| Formula | Symmetry | System | Method | Remark | Result |
|---|---|---|---|---|---|
| gas-phase reaction W(OH)6 → W(OH)5 + OH | - | - | a collision-limit estimate on ωB97M(2)//PBE0-D3(BJ) | not checked against measurements | log10 of an upper bound on the high-pressure rate constant in s⁻¹ (200 °C) -17.1; log10 of an upper bound on the high-pressure rate constant in s⁻¹ (300 °C) -10.9; log10 of an upper bound on the high-pressure rate constant in s⁻¹ (400 °C) -6.6 |
| gas-phase EI fragmentation pathway MoF₅(OH) + e⁻ → MoF₄(OH) + F⁺ + 2e⁻ | - | - | B2GP-PLYP-D3(BJ)//ωB97X-D3(BJ) | not checked against measurements | thermochemical threshold energy at 0 K 20.92 eV |
| TiO₂:Al (rutile, 2 Al_Ti + 1 V_O in 16 f.u.) | - | pseudomorphic (110) film on RuO₂, lowest-energy arrangement identified, monoclinic Cm | PBEsol | not checked against measurements; the rutile cell can't hold a distortion that may lower it; for one orientation of the dopants | strain energy relative to the stress-free cell 81.6 meV per formula unit; mean in-plane stress (positive if tensile) 5.0 GPa; strain imposed on the film's plane through the basal lattice constant (positive if tensile) -2.48 %; strain imposed on the film's plane through lattice constant c (positive if tensile) 5.49 % |
| bilayer of WSSe (Se-W-S from the bottom) on WSSe (S-W-Se from the bottom) sliding from AbA BaB to AbA CbC stacking | - | stacking notation starts at the bottom, capitals mark anions | optB86b-vdW | not checked against measurements | lattice constant (fixed at the lone layer's) 3.232 Å |
| InGaZnO4 | P2/m | Hf on In's site next to interstitial F, with its cations ordered, in its lowest form at each charge | HSE06 | not checked against measurements | change in formation energy at a hydrostatic volume change of -1.5% (charge 0) 43 meV; change in formation energy at a hydrostatic volume change of +1.5% (charge 0) -45 meV; change in formation energy at -2% biaxial strain in the (001) plane (charge 0) 202 meV; change in formation energy at +2% biaxial strain in the (001) plane (charge 0) -233 meV; change in formation energy at -1% strain under uniaxial stress along [100] (charge 0) 43 meV; change in formation energy at +1% strain under uniaxial stress along [100] (charge 0) -40 meV |
| Pt(OH)₂ + O channel of gas-phase PtO(OH)₂ dissociation | - | - | CCSD(T)//ωB97X-D3(BJ) | not checked against measurements; some of this molecule's thresholds have a large triples correction; a ground state's spin is unsure | bond dissociation energy at 0 K 3.25 eV |
| C₂H₂ on Si(100)-(2×1) with each dimer atom capped by a single H | - | molecular adsorption, coverage 0.85 nm⁻² | r²SCAN+rVV10 | at best metastable, as a reacted form is lower in r2SCAN+rVV10 | deformation energy of the surface 0.00 eV; deformation energy of the adsorbate 0.00 eV; interaction energy of the deformed adsorbate and surface -0.13 eV; nonlocal dispersion term of the adsorption energy -0.10 eV; zero-point energy change on adsorption 0.02 eV; highest harmonic wavenumber of the adsorbate 3514 cm-1 |
| slab model of the monoclinic HfO₂ (001) surface (P21/c, free-standing, 4 cation layers) | - | per face and per 26 Å² cell: 2 O exchanged, each for 2 F | LDA on r²SCAN+rVV10 geometries | not checked against measurements | surface energy (mean of both faces, relative to the crystal and free HF and H2O at 0 K) -1.01 J/m2; energy relative to the bulk monoclinic (P21/c) phase and free HF and H2O at 0 K -417.7 meV per cation; energy change from the bare film (per O replaced by 2 F, taking up HF and giving off H2O, negative if favorable) -2.452 eV; magnitude of the difference between its faces' vacuum levels 0.00 eV |
| rearranged form of fluorinated wurtzite ZnO(10-10), with F, after replacing 3.0 O per nm² by 2 F each | - | reaction O(surface) + F2(g) → 2 F(surface) + 1/2 O2(g), 1.34 nm² cell | HSE06//r²SCAN+rVV10 | not checked against measurements; a rebuilt layer, which a real surface needn't reach | mean reaction energy (from zero up to this coverage) -4.43 eV |
| a-SiO₂ with a surface OH coverage of 4.1 per nm² | - | reaction O-H* + PCl3 → O-PCl2* + HCl, cell footprint 1.45 nm², gas pressure set to 10 Pa | transition-state theory on optB88-vdW//r²SCAN+rVV10 | r2SCAN+rVV10 missed its lab check on sticking probabilities; one patch of a glass that a learned potential made; the slab has a lower form | log10 of the net rate per site in s⁻¹, ignoring competing reactions (150 °C) -7.6; log10 of the net rate per site in s⁻¹, ignoring competing reactions (250 °C) -6.1; log10 of the net rate per site in s⁻¹, ignoring competing reactions (350 °C) -5.0; log10 of the net rate per site in s⁻¹, ignoring competing reactions (450 °C) -4.2 |
| gaseous ZnMe2(SMe2) | - | name: (dimethyl sulfide)dimethylzinc | binary-encounter-Bethe (BEB) theory on Hartree-Fock orbitals with an ωB97M-V threshold | not checked against measurements | peak total electron-impact ionization cross section 18.5 Å²; electron energy at the peak of the ionization cross section 73 eV |
| HF* + O* → OH* + F* on Mo(110) (6.2 O/nm² precoverage) | - | 1.12 nm² surface supercell | harmonic transition-state theory on RPBE//rev-vdW-DF2 | - | log10 of the forward rate constant in s⁻¹ (200 °C, per site at unit coverages) 12.8; log10 of the forward rate constant in s⁻¹ (300 °C, per site at unit coverages) 12.8; log10 of the forward rate constant in s⁻¹ (400 °C, per site at unit coverages) 12.9; log10 of the backward rate constant in s⁻¹ (300 °C, per site at unit coverages) 8.3 |
| clean GaN(101̄0) surface | - | Cl atom (bonded to Ga of the surface) of reacted BCl3 (split into BCl2 (on N) and Cl (on Ga)), adsorbed at an areal density of 1.01/nm² | PBEsol ΔSCF on r²SCAN+rVV10 geometries | not checked against measurements; other products may be lower | core-level Cl 2p3/2 binding-energy shift (relative to Cl bonded to B in gaseous BCl3) -3.92 eV |
| monoclinic (P21/c) HfO2 with Sn on 6.25% of the cation sites and uncompensated vacancies on 1.56% of the O sites | - | stress-free, one quasi-random Hf30Sn2O63 cell | r²SCAN+rVV10 | - | mean Bader charge of Sn 2.04 e; mean Bader charge of Hf 2.72 e; mean Bader charge of O -1.36 e |
| Si₂₈B₂₄N₅₄C₈H₁₀ model of amorphous SiBCN with 8 at.% hydrogen | - | one N2 molecule, most stable location in one simulation box, center-to-nearest-atom distance in undisturbed glass: 2.71 Å, shortest contact: N···H 2.45 Å | r²SCAN+rVV10 | not checked against measurements; the glass is a bond-switching model; for the intact gas, which may also react with the glass | solution energy (from the free gas, negative if bound) -0.21 eV; zero-point correction to the solution energy 0.04 eV |
| substitutional Ni at the Ti site 4.7 Å below the Si-terminated C54-TiSi₂(111) surface | - | axes chosen so that a < b < c | rev-vdW-DF2 | this method missed its lab check on pure metals; the clean surface is partly reconstructed | substitution energy (Ni taken from ferromagnetic solid Ni, Ti returned to solid Ti) 2.04 eV |
| the gas-phase reaction SiF3Cl → SiF2Cl + F | - | - | ωB97M(2)//PBE0-D3(BJ) | - | bond dissociation enthalpy at 298 K 666.5 kJ/mol |
| Pca2_1 ZrO₂ (001) slab in vacuum (6 cation layers) | - | polar axis c, 1×2 cell, with 2 × (OH⁻ added on the positive face and H⁺ added on the negative face), doped with 2 N for O and 1 O vacancy per 53 Å² cell, dopants in the outermost cation layer at the polarization's positive face | one-shot HSE06 on r²SCAN+rVV10 orbitals and geometries | the same calculation in r2SCAN+rVV10 missed its lab check; includes a lasting rearrangement of the host; the doped film is only metastable with the dopants in the middle | segregation energy from the film's middle (negative if favorable) -0.962 eV per N |
| amorphous indium gallium zinc oxide with an atomic ratio of In:Ga:Zn = 2:1:1 | - | O atom (bonded to 3 In and 1 Ga; to 2 In, 1 Ga and 1 Zn without the defect; 3.74 Å from the defect) at an O vacancy holding one H (charge -1; as H on metal; the missing O was bonded to 1 In, 1 Ga and 1 Zn; nearest metals Zn at 1.9 Å, In at 2.2 Å, Ga at 2.4 Å, Ga at 3.0 Å and Ga at 3.4 Å) | LAK on r²SCAN geometries | such values missed their lab check; a learned potential made the glass; metals trap two of the electrons, and in HSE06 such forms are almost never as stable as charge +1; includes a lasting rearrangement of the glass | quadrupole coupling C_Q of ¹⁷O 4.24 MHz |
| decomposition of the NO adsorbate to N and O adatoms on mixed Al/Rh-terminated RhAl(110) | - | - | RPBE//rev-vdW-DF2 | - | activation barrier from the adsorbed reactant 0.77 eV |
| amorphous Ta₂O₅ surface with 4.7 OH groups per nm² after bis(ethylcyclopentadienyl)ruthenium reacts with O-H* to form O-Ru(EtCp)* and release ethylcyclopentadiene | - | reaction Ru(EtCp)* + H2 → RuH* + EtCpH, 1.27 nm² surface unit cell | optB88-vdW//r²SCAN+rVV10 | not checked against measurements; one patch of a glass that a learned potential made; the slab has a lower form | reaction energy (from the separated reactants to the separated products, with the surface annealed) 4.08 eV |
| Ga-Zn-O in the amorphous phase (Ga:Zn at. ratio 1:1) | - | O atom (bonded to 1 Ga and 2 Zn; 3.12 Å from the defect) at an O vacancy holding two H (charge 0; as two H on metals; the missing O was bonded to 2 Ga and 1 Zn; nearest metals Ga at 1.8 Å, Zn at 1.9 Å, Ga at 2.2 Å, Zn at 3.2 Å and Ga at 3.2 Å) | r2SCAN | such values missed their lab check; a learned potential made the glass | quadrupole coupling C_Q of ¹⁷O 5.28 MHz; field-gradient asymmetry η 0.34 |
| c-In₂O₃ | - | H-on-O substitution (H_O), defect charge +1, concentration 1e20 cm⁻³, carrier-phonon scattering not included | HSE06 (partly with r²SCAN force constants) + T-matrix and Boltzmann transport | the same calculation in r2SCAN missed its lab check on dopants that give free carriers; the defect's scattering is probably a little low; rough, as an atom is too loosely held to be harmonic | lattice thermal conductivity at 300 K (with only the defect's force-constant change) 9.59 W/(m K) |
| amorphous Al2O3 with 7.2 OH per nm² | - | reaction O-H* + Mo(NtBu)2(NMe2)2 → O-Mo(NtBu)(NHtBu)(NMe2)2* (Mo(NtBu)2(NMe2)2 = bis(tert-butylimido)bis(dimethylamido)molybdenum), 2.22 nm² cell | optB88-vdW//r²SCAN+rVV10 | not checked against measurements; one patch of a glass that a learned potential made; the product is barely a minimum; the slab has a lower form | reaction energy (from the separated reactants to the adsorbed products) -1.76 eV |